Cd₃Hg₂STe₄ (space group R3m) by AM05 (remark: doubtful: it includes the strain energy of another functional's geometry) => heat of formation -0.29 eV atom⁻¹